{"compound": "bare (111)-oriented gold surface", "system": "ordered monolayer of the alcohol C8H18O (R-OH → RO* + ½ H2, R = octyl)", "method": "r²SCAN+rVV10 on rev-vdW-DF2 geometries", "remark": "not checked against measurements; without the herringbone reconstruction; a small difference, which magnifies errors", "reaction energy per added molecule (on going from 3.92 to 4.58 per nm², negative if favourable) [eV]": -0.1, "reaction energy per added molecule (on going from 4.58 to 5.49 per nm², negative if favourable) [eV]": 0.2}